We ran r2SCAN on cubic ScCo2As [Fm-3m, #225] (elements: metals) and found that its E_form of the lowest-energy stoichiometric antisite pair is 2.03 eV.
We ran r2SCAN+rVV10 on orthorhombic CsSc3Te5 [Pnma, #62] and found that its E_form of the lowest-energy stoichiometric antisite pair is 3.87 eV.
We ran r2SCAN+rVV10 on monoclinic CsAgHfSe2S [P21/m, #11] and found that its E_form of the lowest-energy stoichiometric antisite pair is 1.50 eV.
We ran r2SCAN on half-Heusler SmPtSb (elements: metals) (remark: another defect is cheaper) and found that its E_form of the lowest-energy stoichiometric antisite pair is 5.75 eV.
We ran r2SCAN+rVV10 on rhombohedral KPt2Te3 [R-3m, #166] (elements: metals) and found that its E_form of the lowest-energy stoichiometric antisite pair is 2.80 eV.
We ran r2SCAN+rVV10 on Sb2TeSe2 [Pnma] (elements: metals) and found that its E_form of the lowest-energy stoichiometric antisite pair is 1.21 eV.
When monoclinic Th2Te3Se [P21/m, #11] (elements: metals) is calculated with r2SCAN+rVV10, the E_form of the lowest-energy stoichiometric antisite pair is 5.22 eV.
When rhombohedral Ca2Ni9Zn8 [R-3m, #166] (elements: metals) is calculated with r2SCAN, the E_form of the lowest-energy stoichiometric antisite pair is 0.23 eV.
We ran r2SCAN on monoclinic MoPt3 [C2/m, #12] (elements: metals) and found that its E_form of the lowest-energy stoichiometric antisite pair is 0.14 eV.
We ran r2SCAN on hexagonal ZrCoSn [P-62m, #189] (elements: metals) and found that its E_form of the lowest-energy stoichiometric antisite pair is 2.02 eV.
When ScFeP [Pnma] (elements: metals) is calculated with r2SCAN, the E_form of the lowest-energy stoichiometric antisite pair is 2.65 eV.
When trigonal CsPt2Te3 [P-3m1, #164] is calculated with r2SCAN+rVV10, the E_form of the lowest-energy stoichiometric antisite pair is 2.90 eV.
We ran r2SCAN on orthorhombic CsCuZrSe2S [Cmcm, #63] (elements: metals) and found that its E_form of the lowest-energy stoichiometric antisite pair is 1.96 eV.
We ran r2SCAN on hexagonal Mn2ZnC [P63/mmc, #194] (elements: metals) and found that its E_form of the lowest-energy stoichiometric antisite pair is 1.98 eV.
When hexagonal NaHg2 [P6/mmm, #191] (elements: metals) is calculated with r2SCAN, the E_form of the lowest-energy stoichiometric antisite pair is 0.80 eV.
When cubic SrIrAs [P213, #198] (elements: metals) is calculated with r2SCAN, the E_form of the lowest-energy stoichiometric antisite pair is 2.25 eV.